When Cs2Li4BrCl5 (space group I-42m) is calculated with r2SCAN, the maximum phonon frequency at Γ (simulation cell) is 395.5 1/cm and the mixing energy relative to CsLi2Br3 and CsLi2Cl3 in the P-4m2 structure is 7.558 meV per atom.
When scheelite-type YVO4 is calculated with PBEsol, the maximum phonon frequency at Γ (simulation cell) is 830.6 1/cm.
We ran r2SCAN on BaClBr (space group P4/nmm, no. 129) and found that its maximum phonon frequency at Γ (simulation cell) is 166.4 1/cm.
We ran SevenNet-l3i5 (machine-learned potential) on NbZr2Zn3 (space group P4/mmm, no. 123) and found that its maximum phonon frequency at Γ (simulation cell) is 219.0 1/cm.
When Au2MnGeS4 (space group I-4, no. 82) (constrained to the Ag2MnGeS4 lattice) is calculated with PBEsol, the maximum phonon frequency at Γ (simulation cell) is 354.0 1/cm and the largest on-site spin moment is 3.958 μ_B.
We ran HSE06 on Ge2CSi5 (space group I-4, no. 82) and found that its maximum phonon frequency at Γ (simulation cell) is 712.7 1/cm and its mixing energy relative to Ge3Si5 and C3Si5 in the I-42m structure is 64.63 meV per atom.
We ran r2SCAN on AgAuZnGeSe4 (space group I-4, no. 82) and found that its maximum phonon frequency at Γ (simulation cell) is 253.9 1/cm.
When antiperovskite Sr3SnO is calculated with SevenNet-0 (machine-learned potential), the maximum phonon frequency at Γ (simulation cell) is 244.3 1/cm.
When ZnSe (space group P6422, no. 181) is calculated with PET-MAD-S 1.6 (machine-learned potential), the maximum phonon frequency at Γ (simulation cell) is 228.5 1/cm.
We ran r2SCAN on ordered FrRb2I0.5Br2.5 (space group C2/m, no. 12) and found that its maximum phonon frequency at Γ (simulation cell) is 104.5 1/cm and its mixing energy relative to FrRb2Br3 and FrRb2I3 in the P-3m1 structure is 3.422 meV per atom.
We ran PBEsol on Bi2O2S (space group Pnnm, no. 58) (at 16 GPa) and found that its maximum phonon frequency at Γ (simulation cell) is 584.6 1/cm.
When Heusler TiRu2Al (space group Fm-3m) is calculated with PET-OMat-S (machine-learned potential), the maximum phonon frequency at Γ (simulation cell) is 314.6 1/cm.
When SrH2PbO2BrCl (space group Cm, no. 8) is calculated with r2SCAN, the maximum phonon frequency at Γ (simulation cell) is 3766 1/cm and the mixing energy relative to SrH2PbO2Br2 and SrH2PbO2Cl2 in the Cm structure is 4.145 meV per atom.
We ran r2SCAN+D3(BJ) on ordered ZnPSe2.5S0.5 (space group P1, no. 1) and found that its maximum phonon frequency at Γ (simulation cell) is 541.2 1/cm and its mixing energy relative to ZnPS3 and ZnPSe3 in the R-3 structure is 2.953 meV per atom.
When Pb3STeSe (space group Cmcm, no. 63) is calculated with PBEsol, the maximum phonon frequency at Γ (simulation cell) is 176.9 1/cm.
We ran r2SCAN on K2SnCl6 (space group P-3m1, no. 164) and found that its maximum phonon frequency at Γ (simulation cell) is 311.1 1/cm.
When ZnSnO2 (space group I4mm, no. 107) is calculated with PBEsol, the maximum phonon frequency at Γ (simulation cell) is 604.1 1/cm.
We ran r2SCAN on A15 Mo3Ga and found that its maximum phonon frequency at Γ (simulation cell) is 282.1 1/cm, its Poisson's ratio (Voigt–Reuss–Hill average) is 0.279, its polycrystalline longitudinal sound velocity is 6.486 km s⁻¹, its aggregate shear-wave velocity V_S is 3.589 km s⁻¹ and its Debye temperature derived from elastic moduli is 481.6 K.
We ran r2SCAN+D3(BJ)-ATM on NaGeH3 (space group P21/m, no. 11) and found that its maximum phonon frequency at Γ (simulation cell) is 1830 1/cm.
When YAgSe2 (space group C2/m) is calculated with HSE06, the maximum phonon frequency at Γ (simulation cell) is 203.4 1/cm.
We ran HSE06 on Ba2Mg4Se5S (space group C2) and found that its maximum phonon frequency at Γ (simulation cell) is 298.4 1/cm and its mixing energy relative to BaMg2S3 and BaMg2Se3 in the Immm structure is 0.702 meV per atom.
We ran PBEsol on LiFeBr4 (space group Cmmm, no. 65) (remark: doubtful: it relaxed to a cell whose proportions differ from the given one's by over 8%) and found that its maximum phonon frequency at Γ (simulation cell) is 330.1 1/cm and its largest on-site spin moment is 3.628 μ_B.
We ran SevenNet-l3i5 (machine-learned potential) on Ba4AsBiO (space group I4mm, no. 107) and found that its maximum phonon frequency at Γ (simulation cell) is 215.4 1/cm.
When GeO2 (space group I-4m2, no. 119) is calculated with HISS, the maximum phonon frequency at Γ (simulation cell) is 1039 1/cm.